| Crystal | Symmetry | System | Method | Remark | Ionisation energy [eV] |
|---|---|---|---|---|---|
| KMnSbI₆(11-20) surface | P312, trigonal | slab thickness = 7.6 Å | HSE06 | - | 6.89 |
| Cd₂HgS₂Se(100) surface | Cmc2₁, orthorhombic | slab thickness = 6.3 Å | HISS | - | 6.57 |
| CsLaTe2 | R-3m | (11-20) surface, 4.7 Å film | PBEsol | - | 4.80 |
| HgSn₃SbP(010) surface | P2₁/m, monoclinic | slab thickness = 4.0 Å | HSE06 | doubtful: this k-mesh is coarse for a metal | 4.54 |
| MgZn₄Se₅(100) surface | I-4, tetragonal | slab thickness = 9.0 Å | LDA | - | 5.72 |
| Ti₂Pd₂GaBi(110) surface | I-42d, tetragonal | slab thickness = 8.6 Å | HSE06 | - | 4.21 |
| theta-Al₂O₃(100) surface | - | slab thickness = 5.7 Å | LDA | - | 7.24 |
| Mg₂BN₂Br | - | slab model of the (010) surface, ≈10 Å thick, B → Al substitution at the outermost B sites | PBEsol | - | 5.03 |
| In₈Te₃Se₃S₂ | - | two-dimensional (2D) nanosheet | HISS+SOC | doubtful | 6.37 |
| Mn₂ZrWO₈(010) surface | Cmmm, orthorhombic | slab thickness = 10.5 Å | r2SCAN+rVV10 | not the ground state | 6.16 |
| Ti4SnTe8 | F-43m | (001) surface, 5.6 Å film | HSEsol | doubtful: this k-mesh is coarse for a metal | 5.17 |
| LiCrGe₂O₆(001) surface | C2/c, monoclinic | slab thickness = 10.2 Å | HSE12 | - | 7.51 |
| ScPS₄ | - | two-dimensional (2D) nanosheet | HSE06 | - | 7.21 |
| Hf₃S₂Se₃Te | Cm, monoclinic | two-dimensional (2D) nanosheet, layer count 2 | HSE06+D3 | - | 5.51 |
| TlInF₃(010) surface | C2/m, monoclinic | slab thickness = 4.4 Å | PBEsol | - | 6.60 |
| As₂O₃ | C2, monoclinic | two-dimensional (2D) nanosheet, layer count 3 | HSE12s | - | 6.72 |
| La₂NiZnO₆(11-20) surface | R-3, rhombohedral | slab thickness = 8.2 Å | HSE06 | - | 7.03 |
| TlFeBr₃(001) surface | Pnma, orthorhombic | slab thickness = 15.1 Å | optPBE-vdW | - | 4.82 |
| Fr₄OCl₂(100) surface | I4/mmm, tetragonal | slab thickness = 5.8 Å | HSE06 | - | 2.90 |
| Zr₂TiGeO₈(100) surface | Cmmm, orthorhombic | slab thickness = 9.9 Å | r2SCAN | - | 7.85 |
| Bi₂Sb₂S₃Te₃ | P2/m, monoclinic | two-dimensional (2D) nanosheet, layer count 3 | vdW-DF-cx | - | 5.14 |
| GaAlSe3 | Cmc21 | sheet, 2 layers | r2SCAN+D3(BJ) | - | 6.35 |
| LuAgTe₂(100) surface | P-42₁m, tetragonal | slab thickness = 10.3 Å | WC | - | 5.22 |
| GdTe₂(100) surface | P4/nmm, tetragonal | slab thickness = 8.8 Å | r2SCAN | - | 5.12 |
| ScIn2GaN4 | Cm | (010) surface, 8.0 Å film | HISS | - | 4.88 |
| AsP3 | - | sheet | TASK | doubtful | 5.91 |
| PdGeS₃ | - | point defect Fe_Pd in a sheet, 1 in every 4 substituted | r2SCAN | doubtful | 5.39 |
| CdHg₂ZnS₄(11-20) surface | P3m1, trigonal | slab thickness = 6.1 Å | r2SCAN+rVV10 | - | 6.10 |
| Pt₃TeS₂Se₃ | Cm, monoclinic | two-dimensional (2D) nanosheet, layer count 2 | LDA | doubtful | 5.03 |
| Ge₂Si₂C(010) surface | Cm, monoclinic | slab thickness = 7.2 Å | vdW-DF3-opt1 | - | 5.00 |
| Sr₂P₂O₇(110) surface | C2/m, monoclinic | slab thickness = 17.0 Å | r2SCAN | - | 5.67 |
| Mo₃S₂Se₄ | - | two-dimensional (2D) nanosheet | r2SCAN+rVV10 | doubtful | 5.55 |